crystal & system & functional & remark & result \\
\hline
Pt(111) (clean surface) & full inhibitor layer of butanethiol (bound by BuSH → C4H9S* + ½ H2), 1.67 nm² cell, 5.4 molecules per nm² & r2SCAN+rVV10 & - & maximum opening diameter after the weakest-bound molecule is lost 1.5 Å; surface coverage θ from the molecules' van der Waals radii 0.99; largest pinhole diameter 0.5 Å; mean thickness of the molecular layer, from the surface to each molecule's top atom 7.5 Å \\
Ru(0001) (clean surface) & full inhibitor layer of trichloro(propyl)silane (bound by Si(nPr)Cl3 → SiC3H7Cl* + 2 Cl*), 1.57 nm² cell, 1.3 molecules per nm² & r2SCAN+rVV10 & the first product reacted further & maximum opening diameter after the weakest-bound molecule is lost 6.9 Å; surface coverage θ from the molecules' van der Waals radii 0.64; largest pinhole diameter 4.7 Å; mean thickness of the molecular layer, from the surface to each molecule's top atom 5.3 Å \\
Si(100)-(2×1), with one NH2 and one H on each dimer, and every NH2 on the same side of the row & full inhibitor layer of aniline (bound by aniline → C6H6N* + H*, opening a bond of the surface), 1.18 nm² cell, 2.5 molecules per nm² & r2SCAN+rVV10 & this layer may not form & maximum opening diameter after the weakest-bound molecule is lost 6.2 Å; surface coverage θ from the molecules' van der Waals radii 0.68; largest pinhole diameter 4.8 Å; mean thickness of the molecular layer, from the surface to each molecule's top atom 4.5 Å \\
W(110) (clean surface) & full inhibitor layer of CF3C2H4SH (bound by CF3C2H4SH → C3H4SF3* + ½ H2), 1.48 nm² cell, 6.1 molecules per nm² & r2SCAN+rVV10 & its electronic state is in doubt & maximum opening diameter after the weakest-bound molecule is lost 2.8 Å; surface coverage θ from the molecules' van der Waals radii 1; largest pinhole diameter 0.0 Å; mean thickness of the molecular layer, from the surface to each molecule's top atom 7.0 Å \\
Cu(111) (clean surface) & full inhibitor layer of 1-hexene (bound by BuCHCH2 → C6H11* + ½ H2), 1.48 nm² cell, 2.7 molecules per nm² & r2SCAN+rVV10 & the full layer is unfavourable at 200 °C and 100 Pa & maximum opening diameter after the weakest-bound molecule is lost 5.1 Å; surface coverage θ from the molecules' van der Waals radii 0.89; largest pinhole diameter 2.5 Å; mean thickness of the molecular layer, from the surface to each molecule's top atom 6.0 Å \\
bare TiN(100) & full inhibitor layer of butyltrihydroxysilane (bound by Si(nBu)(OH)3 → SiC4H11O3* + ½ H2), 1.78 nm² cell, 5.6 molecules per nm² & r2SCAN+rVV10 & its electronic state is in doubt & maximum opening diameter after the weakest-bound molecule is lost 1.0 Å; surface coverage θ from the molecules' van der Waals radii 1; largest pinhole diameter 0.0 Å; mean thickness of the molecular layer, from the surface to each molecule's top atom 8.9 Å \\
amorphous SiO2 with 4.1 OH per nm² & full inhibitor layer of 3-hexyne (bound by hexyne + H* → C6H11*), 1.45 nm² cell, 3.4 molecules per nm² & r2SCAN+rVV10 & one patch of a glass that a learned potential made; the layer with a gap isn't in its best packing; the slab has a lower form; this layer may not form & maximum opening diameter after the weakest-bound molecule is lost 4.1 Å \\
Mo(110) (clean surface) & full inhibitor layer of trimethylamine (bound by NMe3 → C3H8N* + ½ H2), 1.54 nm² cell, 3.3 molecules per nm² & r2SCAN+rVV10 & its electronic state is in doubt & maximum opening diameter after the weakest-bound molecule is lost 3.2 Å; surface coverage θ from the molecules' van der Waals radii 0.81; largest pinhole diameter 2.5 Å; mean thickness of the molecular layer, from the surface to each molecule's top atom 4.1 Å \\
hydroxylated monoclinic ZrO$_{2}$ ($\bar{1}$11) surface with a bridging OH density of 4.5 nm⁻² & full inhibitor layer of butanal (bound by butanal + H* → C4H9O*), 1.33 nm² cell, 3.0 molecules per nm² & r2SCAN+rVV10 & - & maximum opening diameter after the weakest-bound molecule is lost 4.0 Å; surface coverage θ from the molecules' van der Waals radii 0.84; largest pinhole diameter 2.4 Å; mean thickness of the molecular layer, from the surface to each molecule's top atom 4.2 Å \\
amorphous HfO$_{2}$ film surface with an areal OH density of 6.7/nm² & full inhibitor layer of butanethiol (bound by BuSH + OH* → C4H9S* + H2O), 1.19 nm² cell, 3.3 molecules per nm² & r2SCAN+rVV10 & one patch of a glass that a learned potential made & maximum opening diameter after the weakest-bound molecule is lost 3.7 Å; surface coverage θ from the molecules' van der Waals radii 0.88; largest pinhole diameter 2.2 Å; mean thickness of the molecular layer, from the surface to each molecule's top atom 4.1 Å \\
amorphous Al$_{2}$O$_{3}$ film surface with an areal OH density of 7.2/nm² & full inhibitor layer of hexamethyldisilazane (bound by SiMe3(NHSiMe3) + H* → SiC3H9* + SiC3H11N), 1.11 nm² cell, 2.7 molecules per nm² & r2SCAN+rVV10 & one patch of a glass that a learned potential made; the slab has a lower form; this layer may not form & maximum opening diameter after the weakest-bound molecule is lost 4.8 Å; surface coverage θ from the molecules' van der Waals radii 0.77; largest pinhole diameter 3.3 Å; mean thickness of the molecular layer, from the surface to each molecule's top atom 3.6 Å \\
amorphous Si$_{3}$N$_{4}$ with 4.3 NH$_{2}$ and 4.3 NH per 100 Å² of surface & full inhibitor layer of 1-octanethiol (bound by OctSH + NH2* → C8H17S* + NH3), 1.16 nm² cell, 3.4 molecules per nm² & r2SCAN+rVV10 & one patch of a glass that a learned potential made; the slab has a lower form; this layer may not form & maximum opening diameter after the weakest-bound molecule is lost 1.9 Å; surface coverage θ from the molecules' van der Waals radii 0.98; largest pinhole diameter 0.9 Å; mean thickness of the molecular layer, from the surface to each molecule's top atom 8.1 Å \\